formula & symmetry & case & method & result \\
\hline
Fe1 Ta5 & P4/mmm, no. 123 & - & r2SCAN & enthalpy of formation 0.0 eV atom⁻¹ \\
Ca3 In2 P4 & C2/c, no. 15 & - & r2SCAN & electron DOS mass mde 2.3 m₀; effective density of states for electrons at T = 300 K 8.6e+19 per cm³; energy difference between the first and second conduction bands 0.09 eV; hole effective mass mh* 0.38 m₀; hole DOS effective mass 0.41 m₀; 300 K effective density of valence-band states NV 6.7e+18 per cm³ \\
Ag3SbSe4 & I-42m & 121Sb Mössbauer spectrum & r2SCAN+rVV10 & Sb isomer shift δ (vs. InSb) 0.00 mm/s; quadrupole coupling eQV_zz at the Sb site -0.28 mm/s; Sb-site Vzz 0.63 ×10²¹ V/m²; quadrupole asymmetry parameter for antimony 0.00 \\
Ag1 Bi1 S2 & R-3m, no. 166 & - & r2SCAN & conduction-band effective mass 0.27 m₀ \\
Pd2 Se3 Sn1 & P-3m1, no. 164 & - & r2SCAN & average interband ε₂ between 800 and 2500 nm 29 \\
As2 Cs1 In1 K2 & Ibam, no. 72 & - & r2SCAN+rVV10 & theoretical bandgap 0.8 eV \\
H6 Li1 Mn1 Rb2 & P-3m1, no. 164 & - & r2SCAN & m(Mn) 1.58 μ_B \\
Ag2 Al7 Ca1 La2 & R-3m, no. 166 & - & r2SCAN & average net Bader charge per Ca atom 1.40 e; average net Bader charge per La atom 1.10 e; average net Bader charge per Ag atom -1.41 e; average net Bader charge per Al atom -0.11 e \\